Calculated properties

[r2SCAN meta-GGA] YMg4Cu (Cmmm), (110) facet, Mg termination above Mg and Mg: work function φ = 3.57 eV
[HSE06 hybrid DFT] Ag2GeO3 (Cmc21), (100) facet, AgO termination above GeO, from the bulk band edges: E_vac − E_VBM = 6.50 eV
[HSE06 hybrid DFT] Cd2OS (I-42d), (101) facet, half a plane of Cd termination above S, from the bulk band edges: electron affinity χ = 5.16 eV
[HSE06 hybrid DFT] BeGeAs2 (I-42d), (001) surface, ending in half a plane of As over BeGe, from the bulk band edges: E_vac − E_VBM = 5.50 eV